First-principles data

r²SCAN gives Ga<sub>2</sub>AsP(001) covered by Ta<sub>3</sub>B<sub>4</sub> an energy per unit interface area of 1.59 J/m^2.
r²SCAN predicts that largely disordered CuHf on an a-ZrO<sub>2</sub> substrate, with 2 O/nm² at the interface (remark: a learned potential made the glass; this method failed its lab check) has an effective work function of the metal on the dielectric of 3.565 eV.
r²SCAN+rVV10 with HSE06 band edges predicts that Pna2<sub>1</sub> ZnGeN<sub>2</sub>(010) covered by C2/m TiO(001) (remark: this method failed a lab check: a barrier's change between two metals on one substrate) has a Φ<sub>Bn</sub> of 0.73 eV and a Φ<sub>Bp</sub> of 2.54 eV.
r²SCAN+rVV10 gives the Fd-3m Bi<sub>2</sub>Ru<sub>2</sub>O<sub>7</sub>(110)/F-43m TiPtGe(110) interface a smallest cross-interface atomic separation of 1.79 angstrom and an interface dipole of -0.11 eV.
r²SCAN predicts that Ir<sub>3</sub>Au on an a-HfO<sub>2</sub> substrate (remark: a learned potential made the glass) has a Φ<sub>m</sub> of the separated electrode of 4.994 eV and a work of separation with slabs frozen at the interface geometry of 1.011 J/m^2.
r²SCAN+rVV10 with HSE06 band edges gives Fm-3m CaF2(111) on Pnma SnS(100) a VBO (CaF<sub>2</sub> − SnS) of -4.95 eV and a CBO (CaF<sub>2</sub> − SnS) of 3.31 eV.
r²SCAN predicts that crystalline YZrN<sub>2</sub> on an a-HfO<sub>2</sub> substrate, with 2 O/nm² at the interface (remark: a learned potential made the glass) has a Φ<sub>m</sub> of the separated electrode of 3.971 eV and a work of separation with slabs frozen at the interface geometry of 3.481 J/m^2.
a dielectric-dependent hybrid + SOC predicts that the K<sub>0.5</sub>Na<sub>0.5</sub>Ta<sub>0.25</sub>Nb<sub>0.75</sub>O<sub>3</sub>/NaTaO<sub>3</sub> heterojunction on KNbO<sub>3</sub>(001) has a VBO (K<sub>0.5</sub>Na<sub>0.5</sub>Ta<sub>0.25</sub>Nb<sub>0.75</sub>O<sub>3</sub> − NaTaO<sub>3</sub>) of 0.192 eV, a computed band gap E<sub>g</sub> of K<sub>0.5</sub>Na<sub>0.5</sub>Ta<sub>0.25</sub>Nb<sub>0.75</sub>O<sub>3</sub> of 3.078 eV and a computed band gap E<sub>g</sub> of NaTaO<sub>3</sub> of 4.049 eV.
r²SCAN gives Si(111) covered by Hf<sub>5</sub>Si<sub>3</sub>, with segregated Sn an energy per unit interface area of 1.17 J/m^2.
r²SCAN+rVV10 with HSE06 band edges gives the Amm2 BaTiO<sub>3</sub>(100)/Im-3 IrP<sub>3</sub>(100) heterojunction a VBO (BaTiO<sub>3</sub> − IrP<sub>3</sub>) of -2.56 eV and a CBO (BaTiO<sub>3</sub> − IrP<sub>3</sub>) of 0.26 eV.
r²SCAN with HSE06's opening predicts that a-SiO<sub>2</sub>/predominantly crystalline HfO<sub>2</sub> with an oxide dipole layer of Tm (remark: a learned potential made the glass; 4f levels left out) has a computed VBM-to-CBM gap of the slab of 4.944 eV.
r²SCAN+rVV10 predicts that P-3m1 La2O3(0001) on F-43m AlP(111)A has a work of separation W<sub>sep</sub> of 1.88 J/m^2, a smallest cross-interface atomic separation of 1.84 angstrom and an interface dipole of -1.57 eV.
r²SCAN+rVV10 predicts that the P6/mmm SrAg<sub>5</sub>(10-10)/P-31m BaSb<sub>2</sub>O<sub>6</sub>(11-20) interface (remark: this method failed a lab check: work of separation) has a work of separation W<sub>sep</sub> of 2.13 J/m^2.
r²SCAN+rVV10 gives the Fm-3m HfO<sub>2</sub>(110) (distorted by relaxation)/P4<sub>2</sub>/mnm IrO<sub>2</sub>(100) interface (remark: this method missed its lab check) a film ε<sub>∞</sub>,zz (z along the surface normal) of 4.92.
r²SCAN+rVV10 predicts that the P-6m2 ZrTe(10-10)/Fm-3m MgO(100) interface (remark: this method failed a lab check: work of separation) has a work of separation W<sub>sep</sub> of 0.34 J/m^2.
r²SCAN+rVV10 with HSE06 band edges predicts that the I4<sub>1</sub>/amd HfSiO<sub>4</sub>(100)/Fm-3m PbSe(110) heterojunction has a VBO (HfSiO<sub>4</sub> − PbSe) of -3.79 eV.
r²SCAN+rVV10 with HSE06 band edges gives the Sr-terminated orthorhombic perovskite-type SrSnO<sub>3</sub>(010)–Pt<sub>3</sub>Sn(111) interface a Φ<sub>Bn</sub> of 0.96 eV.
r²SCAN+rVV10 predicts that the P2<sub>1</sub>/c La<sub>2</sub>SiO<sub>5</sub>(010)/Fm-3m PbTe(100) interface has a work of separation W<sub>sep</sub> of 0.53 J/m^2, a smallest cross-interface atomic separation of 2.29 angstrom and an interface dipole of -0.31 eV.
r²SCAN+rVV10 with HSE06 band edges predicts that monolayer WS2 on Os(10-10) (remark: this method failed a lab check: a barrier's change between two contacts, against spectra) has a Φ<sub>Bn</sub> of 0.892 eV and a Φ<sub>Bp</sub> of 1.174 eV.
r²SCAN+rVV10 gives the P-3m1 Ag<sub>2</sub>F(10-10)/Pnma Sb<sub>2</sub>Se<sub>3</sub>(100) interface a smallest cross-interface atomic separation of 2.35 angstrom and an interface dipole of 0.59 eV.
r²SCAN+rVV10 predicts that a stack of two IrNiTe<sub>4</sub> monolayers (remark: this method failed a lab check: work of separation) has an ideal work of separation of 0.729 J/m^2.
HSE predicts that F as an interstitial at the interface of TiN(111) on 4H-SiC(0001) (3.05×10¹⁴ per cm²) (remark: the contact is strongly strained; the reference site may not be converged; an idealized interface; the same calculation in r2SCAN failed its lab check on Si and Ge) has an E<sub>seg</sub> (bulk 4H-SiC → interface) of -1.98 eV, an interfacial segregation energy relative to bulk TiN of -1.38 eV and an E<sub>seg</sub>(from bulk 4H-SiC) − E<sub>seg</sub>(from bulk TiN) of -0.60 eV.
r²SCAN gives Sn<sub>3</sub>V on an a-ZrO<sub>2</sub> substrate (remark: a learned potential made the glass) a Φ<sub>m</sub> of the separated electrode of 4.146 eV and a work of separation with slabs frozen at the interface geometry of 0.762 J/m^2.
r²SCAN+rVV10 predicts that the Pnma SrHfO<sub>3</sub>(001)/Im-3m Ta(110) interface (remark: this method missed its lab check) has an out-of-plane static ε<sub>r</sub> of the film of 26.0.